Computed values

formula, symmetry, theory, remark, optical index n, optical birefringence
LiGdF4, #88, revPBE, "of the electrons alone, at long wavelengths", 1.54, 0.0439